First-principles data

| compound | space group | method | ion-clamped dielectric constant (r²SCAN) |
|---|---|---|---|
| triclinic lead cadmium zinc telluride PbCd3Zn8Te12 | P1, No. 1 | r2SCAN meta-GGA | 8.07 |
| monoclinic Cu2CdTiSeS3 | Cm, No. 8 | r2SCAN meta-GGA | 9.88 |
| monoclinic aluminium sulfide | Cc, No. 9 | r2SCAN meta-GGA | 4.47 |
| orthorhombic Cu2GeTeS2 | Imm2, No. 44 | r2SCAN meta-GGA | 11.15 |
| tetragonal Cu2BeSiTe4 | I-4, No. 82 | r2SCAN meta-GGA | 10.48 |
| half-Heusler LiCdP | F-43m, No. 216 | r2SCAN meta-GGA | 9.23 |
| hexagonal triazidoheptazine | P63/m, No. 176 | r2SCAN meta-GGA | 3.32 |
| Ba2Ge5Si3O18 | P-6 | r2SCAN meta-GGA | 2.94 |
| monoclinic ordered Mg0.5Cd0.5Te0.75Se0.25 | C2, No. 5 | r2SCAN meta-GGA | 5.85 |
| monoclinic thallium tellurite | P21/c, No. 14 | r2SCAN meta-GGA | 5.45 |
| tetragonal holmium silver telluride HoAgTe2 | P-421m, No. 113 | r2SCAN meta-GGA | 9.72 |
| monazite-type lanthanum arsenate | P21/c, No. 14 | r2SCAN meta-GGA | 3.61 |
| 2H-tungsten diselenide | - | r2SCAN meta-GGA | 11.71 |
| tetragonal ordered ZnTe0.2Se0.8 | I-4, No. 82 | r2SCAN meta-GGA | 6.72 |
| hexagonal strontium tin oxide Sr2Sn3O8 | P63mc, No. 186 | r2SCAN meta-GGA | 3.38 |
| orthorhombic zinc borate phosphate | Pna21, No. 33 | r2SCAN meta-GGA | 3.18 |
| YSc3O6 | P21/m | r2SCAN meta-GGA | 4.51 |
| monoclinic Ag2HgSnTe3S | Cm, No. 8 | r2SCAN meta-GGA | 12.56 |
| Al2Te3 | Cc | r2SCAN meta-GGA | 6.96 |
| Zn2TiO4 | P4322 | r2SCAN meta-GGA | 4.85 |
| tetragonal Ba5OS4 | I4, No. 79 | r2SCAN meta-GGA | 4.33 |
| monoclinic FeSbSe | P21/c, No. 14 | r2SCAN meta-GGA | 23.35 |
| monoclinic cesium copper sulfide CsCu3S2 | C2/m, No. 12 | r2SCAN meta-GGA | 7.13 |
| Al2SbAs | I-42d | r2SCAN meta-GGA | 9.40 |
| Ca3SiO5 | I4/mcm | r2SCAN meta-GGA | 3.34 |
| rhombohedral ordered SnTe0.0625S1.9375 | R3m, No. 160 | r2SCAN meta-GGA | 6.54 |
| Tl2GeTeO6 | R3 | r2SCAN meta-GGA | 4.28 |
| tetragonal ordered Ga4Sn0.5Ge0.5Sb2Te | P-42m, No. 111 | r2SCAN meta-GGA | 15.17 |
| orthorhombic cesium lanthanum copper selenide CsLa2CuSe4 | Cmcm, No. 63 | r2SCAN meta-GGA | 6.22 |
| rhombohedral bismuth tin selenide Bi2SnSe4 | R-3m, No. 166 | r2SCAN meta-GGA | 18.91 |
| trigonal Mg3TeSe2 | P-3m1, No. 164 | r2SCAN meta-GGA | 6.42 |
| tetragonal ordered Cd0.2Zn0.8Se | I-4m2, No. 119 | r2SCAN meta-GGA | 6.47 |